DFT results

When monoclinic S3 Sb1 Sc1 (space group P2₁/m, no. 11) is calculated with r2SCAN+rVV10, the modulus of rigidity is 19 GPa and the Young's modulus of elasticity is 49 GPa. When GeBrCl2 (space group P4/mmm) is calculated with r2SCAN+rVV10, the modulus of rigidity is 24 GPa and the Young's modulus of elasticity is 60 GPa. When tetragonal Al2 C1 N1 (space group P-4m2, no. 115) is calculated with r2SCAN meta-GGA, the modulus of rigidity is 90 GPa and the Young's modulus of elasticity is 230 GPa. We ran r2SCAN meta-GGA on monoclinic CeCmO₄ (space group P2₁/m, no. 11) and found that its modulus of rigidity is 50 GPa and its Young's modulus of elasticity is 134 GPa. When tetragonal magnesium cobalt germanide MgCoGe (space group P4/nmm, no. 129) is calculated with DFT (PBEsol), the modulus of rigidity is 50 GPa and the Young's modulus of elasticity is 129 GPa. We ran r2SCAN meta-GGA on monoclinic aluminum tantalum oxide AlTaO₄ (space group P2/c, no. 13) and found that its modulus of rigidity is 112 GPa and its Young's modulus of elasticity is 289 GPa. We ran r2SCAN meta-GGA on La5NdAl6O18 (space group P321) and found that its modulus of rigidity is 115 GPa and its Young's modulus of elasticity is 291 GPa. We ran r2SCAN+rVV10 on K2(NO3)(N3) (space group Pca21) and found that its modulus of rigidity is 15 GPa and its Young's modulus of elasticity is 38 GPa. When Ti4Ag3 (space group I4/mmm) is calculated with r2SCAN meta-GGA, the modulus of rigidity is 45 GPa and the Young's modulus of elasticity is 121 GPa. We ran r2SCAN+rVV10 on triclinic Br5 Ga3 O1 (space group P-1, no. 2) and found that its modulus of rigidity is 6 GPa and its Young's modulus of elasticity is 16 GPa. We ran r2SCAN meta-GGA on rhombohedral beryllium aluminum niobium oxide Be₂AlNbO₆ (space group R-3, no. 148) and found that its modulus of rigidity is 136 GPa and its Young's modulus of elasticity is 340 GPa. We ran r2SCAN+rVV10 on trigonal As2 Mg2 S3 Te2 (space group P-3m1, no. 164) and found that its modulus of rigidity is 26 GPa and its Young's modulus of elasticity is 66 GPa.